ωB97M-V//ωB97X-D3(BJ) run on gaseous MoF(NH2), name: amidofluoromolybdenum finished: Mo 5s weight in the hole orbital created by vertical ionization = 45 %, Mo 4d weight in the hole orbital created by vertical ionization = 40 %, N 2p weight in the hole orbital created by vertical ionization = 6 %, proportion of the orbital vacated on vertical ionisation lying outside the occupied shells of the free atoms = 6 %, rms radius of the orbital vacated by ionization without geometry relaxation = 1.6 Å